one Ta adatom at the triangular-microfaceted B step of the Co(0001) surface by transition-state theory on RPBE (remark: the same calculation in r2SCAN+rVV10 missed its lab check on barriers) → single-path rate of terrace migration by hopping at 25 °C 1.3e+08 s⁻¹, single-path rate of terrace migration by hopping at 100 °C 9e+08 s⁻¹, single-path rate of terrace migration by hopping at 250 °C 8.2e+09 s⁻¹, single-path rate of terrace migration by hopping at 400 °C 2.8e+10 s⁻¹
Pca2₁ HfO₂ with 6.25% Sn on the cation sites, (001) layer strained biaxially by 0%, random alloy modelled by a single Hf₃₀Sn₂O₆₄ SQS, no domain walls, long axis as 1 and polarization direction as 3, fluorite taken as the nonpolar reference by r2SCAN meta-GGA (remark: not checked against measurements) → stiffness coefficient C11 337 GPa, stiffness coefficient C22 408 GPa, stiffness coefficient C33 399 GPa, stiffness coefficient C23 126 GPa, stiffness coefficient C13 86 GPa, stiffness coefficient C12 128 GPa